Calculated properties

When Nb_Ti in Ti-Rh-Al compound Ti6Rh7Al16 in No. 225 (1 in 6) is calculated with r2SCAN-L, the energy of substitution is -0.06 eV. When Hg substituting for Al in ScInAl2N4 in C2/m (1 in 8) is calculated with MACE-MPA-0 (machine-learned potential), the energy of substitution is 5.98 eV.